## ScNiP(0 1 0) in No. 62, d_slab = 3.7 Å
AM05 results
N(E) within ~0.2 eV of EF: 0.610 states/eV per atom

## Ba5AgZn4(1 0 1) in No. 123, d_slab = 11.8 Å
r2SCAN results
N(E) within ~0.2 eV of EF: 0.844 states/eV per atom

## Ca5LaN4 in C2/m, (010) surface, 3.6 Å film
PBEsol results
N(E) within ~0.2 eV of EF: 0.238 states/eV per atom

## VMo2, (010) thin film, roughly 11 Å in thickness, a {110} face of the cubic parent, outermost vanadium substituted with niobium
r2SCAN results
N(E) within ~0.2 eV of EF: 0.765 states/eV per atom

## silicon monotelluride in No. 166
r2SCAN results
N(E) within ~0.2 eV of EF: 0.098 states/eV per atom

## Nb3WMo2, (010) film, about 8 Å thick ({100} on the underlying tetragonal axes), with Re for the outermost Mo
HSE06 results
N(E) within ~0.2 eV of EF: 0.775 states/eV per atom

## Pt3Pd(10-10) in No. 194, d_slab = 9.4 Å
r²SCAN+D3(BJ)-ATM results
remark: doubtful
N(E) within ~0.2 eV of EF: 1.103 states/eV per atom

## LaYGa2 in No. 123
r2SCAN results
N(E) within ~0.2 eV of EF: 0.490 states/eV per atom
average vF: 4.634 10⁵ m/s